P substituting for Ni at the NiAl(110)/Si-terminated 3C-SiC(111) coincidence interface (most stable site, one solute atom per 1.16 nm², matched at 10:14 surface cells, rotated by 10.9°, SiC strained by 1.4% and -0.6%) was studied in r2SCAN meta-GGA (remark: an idealized interface, with no sites tried inside the SiC), where its Hirshfeld magnetic moment of the P solute equals 0.00 μB.